Simulation summary

Within HSE06 hybrid DFT, tetragonal Ag1 Au1 Co4 Zr6 (I4/mmm, #139) (remark: doubtful: it includes the strain energy of another functional's geometry) is found to have an energy of mixing from Zr3Co2Au and Zr3Co2Ag in the P4/mmm structure of 189.0 meV/atom.